PBEsol gives a neutral Ni vacancy in AgCuNiSn [R-3m] (32-atom cell, from the pure elements) a defect formation energy of 0.07 eV.